Computed values

HSE06 on r²SCAN geometries predicts that a Ga atom (bonded to 4 O; 2.86 Å from the defect) at an O vacancy (charge 0; the missing O was bonded to 1 Ga and 2 Zn; nearest metals Ga at 1.4 Å, Zn at 1.8 Å, Zn at 1.9 Å, Ga at 2.9 Å and Ga at 3.0 Å) in InGaZnO4 quenched into the amorphous state at 3 K ps⁻¹ (remark: such values missed their lab check; a learned potential made the glass) has a ⁷¹Ga quadrupolar coupling constant C_Q of -13.9 MHz. LAK on r²SCAN geometries gives a Ga atom (bonded to 4 O at 1.80 to 1.89 Å) in glassy Ga2O3 (defect-free quenched configuration #4) (remark: such values missed their lab check; a learned potential made the glass) a ⁷¹Ga quadrupolar coupling constant C_Q of -11.2 MHz.